| Compound | Symmetry | Case | measured | Method | ρ(300 K) [μΩ-cm] |
|---|---|---|---|---|---|
| Ag2Cu | P63/mmc | - | - | PBEsol | 2.8 |
| ZnCoB | P4/nmm, no. 129 | - | - | PBEsol | 14.4 |
| Ta2P3 | P-6m2, no. 187 | - | - | PBEsol | 53.2 |
| Ti2NbZn3 | P4/mmm, no. 123 | - | - | r2SCAN | 25.8 |
| Ta2ZrGe6 | C222, no. 21 | - | - | PBEsol | 18.3 |
| MgHfZrZn | P4mm | - | - | PBEsol | 50.7 |
| CaTiCu2Ge | I-4m2, no. 119 | - | - | PBEsol | 54.4 |
| Rh5Sn | R32, no. 155 | - | - | PBEsol | 57.9 |
| Lu3GeS2 | P-3m1, no. 164 | constrained to the Sc3GeS2 lattice | - | PBEsol | 34.2 |
| SrMgZrPt2 | I-4m2 | - | - | r2SCAN | 48.6 |
| YZn2Al | R-3m, no. 166 | - | - | PBEsol | 26.1 |
| Zr2NbMoN4 | Pmm2, no. 25 | - | - | r2SCAN | 61.7 |
| YRu2GeP | I4mm, no. 107 | - | - | r2SCAN | 14.6 |
| Ti2TaSn | Fm-3m, no. 225 | - | - | r2SCAN | 37.8 |
| La2PTe | P4/mmm, no. 123 | - | - | r2SCAN | 23.7 |
| YTiNi4Ga2 | P-6m2, no. 187 | constrained to the YScNi4Ga2 lattice | - | r2SCAN | 36.7 |
| NiCu3 | P4/mmm, no. 123 | - | Cu0.75Ni0.25 (alloy, Fm-3m): resistivity 30.6 μΩ cm (polycrystal, 293 K, annealed, nominal composition) | PBEsol | 3.0 |
| Ti2CP | P63/mmc | - | - | r2SCAN | 31.4 |
| YCu3Al2 | Cmmm, no. 65 | - | - | PBEsol | 12.0 |
| L11 PtCu | R-3m, no. 166 | - | - | r2SCAN | 3.3 |
| ScZr2N3 | Immm, no. 71 | - | - | r2SCAN | 13.4 |
| Mg4IrCu3 | P4/mmm, no. 123 | - | - | PBEsol | 9.7 |
| Cu2GaZn3 | P-4m2 | on the lattice of Cu2GaAl3 | - | PBEsol | 6.6 |
| RuAl4 | P-6m2 | - | - | PBEsol | 7.9 |
| CoPtGe2Si2 | R-3m | - | - | r2SCAN | 21.1 |
| Pt2Zn2Sn | P-3m1, no. 164 | - | - | PBEsol | 15.1 |
| Y3AlN | Pm-3m, no. 221 | - | - | PBEsol | 23.1 |
| PdAg | P-6m2 | - | - | PBEsol | 3.4 |
| HfPdNi2Ge2 | P4mm | +3% biaxial strain in the (001) plane, other dimensions held | - | PBEsol | 84.7 |
| Sr2Al3 | Fdd2, no. 43 | - | - | PBEsol | 113.9 |
| TaV4CN4 | P3m1, no. 156 | - | - | r2SCAN | 39.6 |
| ZrV5W2 | I4/mmm, no. 139 | - | - | PBEsol | 25.2 |